harmonic transition-state theory on r²SCAN+rVV10//rev-vdW-DF2 run on conversion of adsorbed CCHCHCHCHC and adsorbed oxygen into adsorbed CCHCHCHCC and adsorbed OH on Ir(111) (remark: the same calculation in rev-vdW-DF2 missed its lab check on barriers) finished: log10 k_fwd (s⁻¹ per site, unit coverages) at 200 °C = -6.4, log10 k_fwd (s⁻¹ per site, unit coverages) at 300 °C = -2.8, log10 k_fwd (s⁻¹ per site, unit coverages) at 400 °C = -0.3, log10 of the reverse rate constant in s⁻¹ at 300 °C, per site at unit coverages = 3.3
rev-vdW-DF2 run on clean Si(111)-2×2 with adatoms, band of the symmetric P-H stretch of PH2 bonded to Si (one mode per cell) at the reacting site after the step PH3(g) → PH2* + H* (at an adatom and the nearest rest atom (bare Si and bare Si)), in-plane cell area of 1.5 nm² (remark: the product may have lower forms) finished: harmonic frequency = 2258 1/cm
r²SCAN ΔSCF on r²SCAN+rVV10 geometries run on silanol-terminated SiO2 (α-cristobalite, (101) face) with 4.9 single ≡Si–OH sites per nm², C atom (bonded to 2 H, C and In; one of 3 alike) of intact adsorbed InEt3, adsorbate coverage of 0.61 per nm² (remark: its lab check passed, but had no case like this) finished: C 1s binding energy (referenced to the vacuum level of the adsorbate-free surface, calibrated to one measured line) = 288.71 eV
ωB97M(2)//PBE0-D3(BJ) run on gas-phase reaction SiH3N(C(CH3)(NCH3))(CH3) → SiH3NC(CH3)(NCH3) + CH3 (remark: not checked against measurements; a species has a lower, rearranged form) finished: ΔrH(298 K) = 353.5 kJ/mol
rev-vdW-DF2 run on decomposition of surface-bound WO2Cl to surface-bound WO2 and chlorine adatom on W(110) (remark: this method puts whole depositions too far uphill) finished: energy change of the surface reaction, each species adsorbed on its own = -0.53 eV
r²SCAN ΔSCF run on beta-gallium oxide (C2/m), Pb_Ga defect, charge +1, on the Ga site with 6 O at 1.94 to 2.07 Å, atom: O with 2 Ga at 1.86 to 1.97 Å and 1 Pb at 2.11 Å, 2.1 Å from the defect (remark: such values missed their lab check) finished: O 1s binding energy shift with respect to the corresponding site in the pristine bulk = 0.56 eV, O 1s core-level shift with respect to the site-averaged pristine bulk value = 0.34 eV, O 1s BE shift due to initial-state effects, relative to the same lattice site in the pristine bulk = 0.92 eV, final-state contribution to the O 1s core-level shift relative to the same site in the perfect crystal = -0.36 eV
ωB97M-V//ωB97X-D3(BJ) run on gaseous ZrClBr⁻, doublet, anion of: bromochlorozirconium (remark: a ground state's spin is unsure) finished: electronic energy difference E(quartet) − E(doublet) = 0.35 eV
ωB97X-D3(BJ) run on gaseous RhCl(CO)⁺, doublet, cation of: carbonylchlororhodium finished: R_Rh–Cl = 2.172 Å, R_Rh–C = 1.886 Å, C–Rh–Cl valence angle = 89 °
r²SCAN+rVV10 run on Si28B6P4O75 model of BPSG with three B and two P for every 14 Si, reaction P=O + HF → P(F)-OH of one molecule with one P=O bond, at one 1.45 Å bond picked as typical, with the attacked P bonded to O at 1.45, O at 1.54, O at 1.57 and O at 1.60 Å, and the double bond's O to 1 P, before the molecule comes (remark: the glass is a bond-switching model) finished: net Bader charge of the phosphorus atom under attack = 3.76 e, q_Bader(double-bond O) = -1.46 e
TASK on r²SCAN geometries run on InAs (F-43m) with Si on 1.56% of the In sites (2.8×10²⁰ cm⁻³), periodic array of neutral dopants, at the undoped r2SCAN+rVV10 lattice, no spin-orbit coupling (remark: not checked against measurements) finished: valence-band shift ΔEv relative to the undoped crystal, aligned at the host cores = -0.026 eV, Bloch spectral weight of the VB edge = 98 %, Si character at the top of the valence band = 0.1 %, CBM shift upon doping, with host-core alignment = -0.078 eV, CBM spectral weight = 97 %, Si share of the CB edge = 1.5 %
RPBE//r²SCAN+rVV10 run on bare Cu(111), inhibitor layer of trichloro(propyl)silane (bound by Si(nPr)Cl3 → SiC3H7Cl2* + Cl*), 1.48 nm² cell (remark: r2SCAN+rVV10 missed its lab check on layers' densities and losses) finished: saturated surface coverage, with filling stopped when sites run out or the energy gain per further molecule is more than 0.5 eV below that of the first = 1.3 molecules per nm²
r²SCAN+rVV10 run on clean TiN (100) facet, reaction W(CO)6 → W(CO)5* + CO*, A = 1.16 nm² per cell finished: W–C separation at the saddle point for the bond that breaks = 2.50 Å, lower bound on the imaginary frequency along the reaction coordinate at the transition state = 169 1/cm, ZPE correction to ETS (reference: separated reactants) = -0.05 eV
PBE0-D3(BJ)//ωB97X-D3(BJ) run on gas-phase dissociative ionization e⁻ + GeMeBr2 → GeBr2⁺ + CH3 + 2 e⁻ (remark: not checked against measurements) finished: reaction threshold energy from thermochemistry at 0 K = 10.89 eV
r2SCAN meta-GGA run on am-InGaZnO4, Zn atom (bonded to 4 O; to 5 O without the defect; 2.77 Å from the defect) at an O vacancy holding two H (charge +2; as one H on metal and a hydroxyl; the missing O was bonded to 3 In and 1 Ga; nearest metals In at 2.1 Å, In at 2.2 Å, Ga at 2.3 Å, In at 2.4 Å and Ga at 3.4 Å) (remark: not checked against measurements; a learned potential made the glass; without the cell's charged background, about 0.2 eV higher per unit of positive charge; with the core hole its sign may differ) finished: Zn 1s XPS binding energy shift (initial-state approximation) referenced to the mean of all Zn sites in the defect-free film = 0.27 eV, Zn 1s BE shift (initial state only, same atom, defective minus pristine) = 0.01 eV
DD-r²SCAN run on monoclinic ZrO2 (P21/c), Al on Zr's site next to a vacancy of O, in its lowest form at each charge (remark: not checked against measurements) finished: lowest eigenvalue of the elastic dipole tensor in charge state +1, with the Fermi level at the VBM (positive for lattice expansion) = -13.7 eV, intermediate principal component of the defect elastic dipole in charge state +1, Fermi energy at the valence-band maximum, positive for a defect that expands the host = -6.2 eV, P1 in the +1 charge state for EF = Ev (elastic dipole principal values ordered P1 ≥ P2 ≥ P3, positive for dilatation of the crystal) = 1.0 eV
rev-vdW-DF2 run on In in place of one Ru atom 0.2 Å below the Ru/Si-terminated CsCl-type RuSi(110) surface, In relaxes off the site (remark: this method missed its lab check on pure metals) finished: substitution energy of In for Ru (In referenced to gas-phase InH3 minus 3/2 H2, Ru to solid Ru) = -1.09 eV, ΔE_seg (this site minus the equivalent site at 4.2 Å depth) = -3.31 eV